hexagonal HfTiSi [P-62m], (10-10) slab, d_slab = 6.0 Å by r²SCAN => WF 3.9 eV